DFT results

At the DFT-PBEsol level, Al substituting for Nb in L12 NbRu3 (Pm-3m) (12.5% Al) shows a density of states within about 0.4 eV of the Fermi level of 1.120 states/eV per atom.
According to revTPSS, a neutral Ti antisite on the Ga site (Ti(Ga)) in Ti4GaSiC2 (P-6m2) (32 atoms per supercell) has a density of states within about 0.4 eV of the Fermi level of 0.488 states/eV per atom.
At the MACE-MPA-0 (machine-learned potential) level, Mg2ZnBN3 (I4/mmm) shows a shear modulus (Hill average) of 50.23 GPa, a Young's modulus (Hill average) of 130.9 GPa, a highest zone-centre vibration of the computed cell of 1741 cm⁻¹, an energy of mixing from Mg3BN3 and Zn3BN3 in the P4/mmm structure of 2.725 meV/atom, a Poisson's ratio (Hill average) of 0.303 and a longitudinal speed of sound in a polycrystal of 6.974 km/s.
According to DFT-PBEsol, L12 CrNi3 has a density of states within about 0.4 eV of the Fermi level of 1.211 states/eV per atom, a spin polarisation near the Fermi level of 64.96 %, a shear modulus (Hill average) of 117.7 GPa, a Young's modulus (Hill average) of 301.3 GPa, an elastic constant C11 of 327.8 GPa and an elastic constant C12 of 178.3 GPa.
According to DFT-r2SCAN, Si substituting for Bi in La3CoBi (R-3m) (1 in 7) has a lattice constant a of 7.495 Å, a lattice constant c of 9.190 Å, a mean distance from the doped site to its 12 nearest neighbours of 3.638 Å and a change in volume per atom of -0.733 %.
At the HISS level, the (110) surface of Fe3Pt2Pd (P4/mmm) (t_film = 7.6 Å) (remark: doubtful: it includes the strain energy of another functional's geometry) shows a surface energy of 1.69 J/m².
At the DFT-r2SCAN level, the (11-20) surface of NaAcPo2 (R-3m) (t_film = 12.0 Å) shows an ionization potential of 4.24 eV.
At the r2SCAN+rVV10 level, the neutral O vacancy (V(O)) (4-fold site) in SrNi2As2O8 (R-3) (52 atoms per supercell) shows a net spin moment of the cell of 16 μB and a largest spin moment on one atom of 1.691 μB.